DFT results

r2SCAN on r2SCAN+rVV10 geometries run on vacuum-separated Hf₀.₅Zr₀.₅O₂ (011) slab containing 8 cation planes and constructed from the non-centrosymmetric orthorhombic structure (space group Pca2_1), polar c axis, alternating Hf and Zr planes, 3 O adsorbed as peroxide on each surface per 37 Å² cell (remark: not checked against measurements) finished: total energy of the corresponding bulk phase relative to the bulk m-phase (P21/c) = 54.6 meV per cation, vacuum level offset ΔE_vac (positive polar face minus negative polar face) = -1.17 eV
one-shot HSE06 on r2SCAN+rVV10 orbitals and geometries run on substrate-free ZrO₂ film 5 cation layers thick, cut parallel to the (111) plane of the cubic Fm-3m crystal, NH substituted for O on both faces, 2 per face per 45 Å² cell (remark: not checked against measurements) finished: total energy of the corresponding bulk phase relative to the bulk m-phase (P21/c) = 174.4 meV per cation
LDA on r2SCAN+rVV10 geometries run on freestanding HfO₂ thin film with (111) orientation and 5 cation layers derived from the R3 bulk structure, indexed on a 5.1 × 5.1 × 5.1 Å cell, 1 HF adsorbed on each face per 44 Å² cell, faces labelled by the as-cut polarization (remark: not checked against measurements) finished: total energy of the corresponding bulk phase relative to the bulk m-phase (P21/c) = 182.9 meV per cation